Simulation summary

We ran DFT (PBEsol) on Bi1 Ca1 Mg2 P1 (P3m1, No. 156) and found that its min. optical phonon freq. at Γ (imag. as negative) is 102.6 cm^-1. When Ge1 O4 Zn3 (P4/mmm, No. 123) is calculated with DFT (PBEsol), the min. optical phonon freq. at Γ (imag. as negative) is -222.7 cm^-1. We ran revPBE+D3(BJ) on hcp lanthanum and found that its min. optical phonon freq. at Γ (imag. as negative) is 23.14 cm^-1. We ran SevenNet-l3i5 (machine-learned potential) on Mg3CuS4 (P-6m2) and found that its min. optical phonon freq. at Γ (imag. as negative) is 48.88 cm^-1.